Compound; Symmetry; Method; Ionization potential [eV]
RbLuMgS₃(010) surface; Cmcm; DFT-r2SCAN; 3.46